Computed values

Q: What does r2SCAN-L give for SrW2S6 [C2/m]?
A: The median of the optical transition energies is 2.951 eV.

Q: What does SOGGA11-X give for Al₄SnSiTe₂ [#82] ((001) plane strained biaxially by +2%, remaining dimensions unchanged)?
A: The calculated energy band gap is 3.14 eV.

Q: What does HSE12 give for Sn₂GeSi₅ [#44]?
A: The calculated energy band gap is 0.78 eV.

Q: What does HSE06 give for MoPd₂Ag [#123] (pressurized to 16 GPa)?
A: The magnetic moment is 0.80 μB/atom.

Q: What does r2SCAN give for Sr₂NbO₄ [#139]?
A: The density of states within about 0.2 eV of the Fermi energy is 0.411 states/eV per atom.

Q: What does PBEsol give for MnNiGe [#194]?
A: The density of states within about 0.2 eV of the Fermi energy is 0.673 states/eV per atom, the spin polarisation of the electronic states near the Fermi level is -12.96 %, the largest atomic spin magnetic moment is 2.586 μB, the spin-orbit-induced magnetic anisotropy energy (positive for an easy axis) is 0.018 meV per atom, the E_MCA/V (easy axis positive) is 0.240 MJ/m³ and the orbital magnetic moment of the most magnetic element is 0.012 μB.

Q: What does r2SCAN give for CaAg₂SnTe₄ [#121]?
A: The volume per atom is 36.0 A^3/atom.

Task: estimate the HSE06 result for MgHgPb2P4 [I-4].
Answer: volume per atom 26.4 A^3/atom

Task: estimate the SevenNet-0 (machine-learned potential) result for In8As7Sb [P-4m2].
Answer: C44 16.46 GPa, VRH Poisson's ratio 0.334, hardness (Vickers, empirical estimate) 2.234 GPa, longitudinal sound speed in the polycrystalline material 3.341 km s⁻¹, transverse elastic wave velocity in the polycrystal 1.667 km s⁻¹ and θD from the mean sound velocity 178.2 K

Task: estimate the Stillinger-Weber (force field) result for Hg₃Zn₅S₆Se₂ [#156] (+1.6% (0001) biaxial strain).
Answer: volume per atom 22.7 A^3/atom

Task: estimate the r2SCAN result for V₂Pd₂GeSi [#26].
Answer: volume per atom 14.5 A^3/atom

Q: What does PBEsol give for BaO [Pm-3m] (on the lattice of SrO)?
A: The hole effective mass (harmonic mean over directions) is 0.747 m_e.

Task: estimate the PET-OMat-S (machine-learned potential) result for Mg₄PdZn₂ [#166].
Answer: Voigt–Reuss–Hill shear modulus 24.37 GPa, Young's modulus E in the Hill approximation 63.08 GPa, C11 91.08 GPa, C12 47.37 GPa, C13 22.28 GPa and C33 95.62 GPa

Q: What does r2SCAN give for In4AlN4As [R3m] (-2.4% uniaxial strain along [0001])?
A: The tension-positive uniaxial stress is -5.029 GPa.

Q: What does vdW-DF2 give for Co₄Pd₃Ni₃ [#156] (uniaxial [112̄0] strain of +2%)?
A: The density of states within about 0.2 eV of the Fermi energy is 1.143 states/eV per atom, the spin polarisation of the electronic states near the Fermi level is -71.73 % and the largest atomic spin magnetic moment is 1.804 μB.

Q: What does HSE06 give for CaGe₂P₂ [#166]?
A: The density of states within about 0.2 eV of the Fermi energy is 0.049 states/eV per atom.

Task: estimate the PET-OMat-S (machine-learned potential) result for a sheet of GaB3N2P2 (+1% uniaxial strain in its plane, at right angles to a shortest lattice vector).
Answer: energy relative to the unstrained structure 1.185 meV per atom and σ2D (uniaxial, tensile positive) 1.841 N/m

Q: What does PBEsol give for Fe₃Co₄Si₂ [#164]?
A: The magnetic moment is 1.33 μB/atom.

Q: What does r2SCAN give for Ag₂InBr₅ [#63] (remark: doubtful: it includes the strain energy of another functional's geometry)?
A: The enthalpy of formation is -0.78 eV per atom.

Task: estimate the r2SCAN+D3(BJ) result for SnSiN₂ [#187].
Answer: density of states within about 0.2 eV of the Fermi energy 0.479 states/eV per atom and average vF 4.202 10⁵ m/s

Q: What does r2SCAN+rVV10 give for WMo₂Te₆ [#12] (+1.2% (001) biaxial strain) (remark: doubtful: the average over energy may be far from the value at the Fermi level itself, and can even change the other way)?
A: The density of states within about 0.2 eV of the Fermi energy is 0.572 states/eV per atom.

Task: estimate the r2SCAN result for Sc₃CrN₄ [#13] (in the unit cell of Sc₃MoN₄).
Answer: density of states within about 0.4 eV of the Fermi energy 0.082 states/eV per atom, spin polarisation of the electronic states near the Fermi level 72.38 % and largest atomic spin magnetic moment 2.802 μB

Q: What does r2SCAN give for Cr₂Co₃ [#139] (pressurized to 20 GPa)?
A: The density of states within about 0.2 eV of the Fermi energy is 1.010 states/eV per atom and the largest atomic spin magnetic moment is 1.340 μB.

Task: estimate the SevenNet-0+D3(BJ) (machine-learned potential) result for C₆H₆In₂F₂O₄ [#2].
Answer: volume per atom 10.8 A^3/atom

Task: estimate the PBEsol result for K₂CeF₆ [#189].
Answer: C33 119.4 GPa, C44 15.07 GPa, VRH Poisson's ratio 0.311, longitudinal sound speed in the polycrystalline material 4.293 km s⁻¹, transverse elastic wave velocity in the polycrystal 2.250 km s⁻¹ and θD from the mean sound velocity 303.2 K

Task: estimate the r2SCAN result for Mg₄Sc₅Ni [#123] (uniaxial [001] strain of +1%).
Answer: volume per atom 21.9 A^3/atom

Task: estimate the PBEsol result for In₄GaB₂N₇ [#44] (remark: doubtful: the gap is so narrow that the bands may be inverted).
Answer: average electron effective mass 0.11 m_e

Q: What does HSE06 give for Pd₃Ni₃Ag₂AuSn₆ [#146] (+1% (101̄0) biaxial strain)?
A: The density of states within about 0.4 eV of the Fermi energy is 0.273 states/eV per atom, the energy relative to the unstrained structure is 1.725 meV per atom and the mean in-plane stress σ∥ (positive = tensile) is 1.626 GPa.

Q: What does r2SCAN+D3(BJ) give for LiCdBr₃ [#12]?
A: The mean first-shell distance ⟨R⟩ for the Br site is 2.651 Å.

Q: What does PET-OMat-S (machine-learned potential) give for HfTiW2Si4 [Pmmm]?
A: The volume per atom is 15.3 A^3/atom.

Q: What does PET-MAD-S 1.6 (machine-learned potential) give for BeZnSi₂P₄ [#5]?
A: The volume per atom is 17.8 A^3/atom.

Task: estimate the PBEsol result for Nb₈Co₄SnSb₃ [#8] (-1.2% (100) biaxial strain).
Answer: density of states within about 0.4 eV of the Fermi energy 0.924 states/eV per atom, energy relative to the unstrained structure 4.594 meV per atom and mean in-plane stress σ∥ (positive = tensile) -2.860 GPa